Calculated properties

When the C–Mg complex (CN–MgB) in boron nitride (BN) in F-43m, No. 216 (charge +1, spin 1/2, about C1 symmetry, nucleus: Mg with 3 N at 1.86 to 1.93 Å and 1 C at 1.92 Å, part of the defect, 1.93 Å from the atom with the most spin) is calculated with DD-PBE0 on HSE06 geometries (remark: probably depends on the cell's size), the ²⁵Mg NQCC is 14.1 MHz and the spin density integrated over the atom's Voronoi cell is 0.018 electrons.
We ran HSE06 (partly with r²SCAN force constants) + T-matrix and Boltzmann transport on Ga replacing Zn (GaZn) in zinc-blende ZnTe (+1 charge state, 1 × 10²⁰ defects per cm³, excluding phonon scattering by free carriers) (remark: the same calculation in r2SCAN missed its lab check on dopants that give free carriers; the defect's scattering is probably a little low) and found that its mode-averaged phonon-defect scattering rate at 0.5 THz with only the interatomic force constants (IFCs) perturbed is 0.018 ns⁻¹, its mode-averaged phonon-defect scattering rate at 1 THz with only the interatomic force constants (IFCs) perturbed is 0.40 ns⁻¹, its mode-averaged phonon-defect scattering rate at 1.5 THz with only the interatomic force constants (IFCs) perturbed is 5.7 ns⁻¹ and its mode-averaged phonon-defect scattering rate at 2 THz with only the interatomic force constants (IFCs) perturbed is 9.9 ns⁻¹.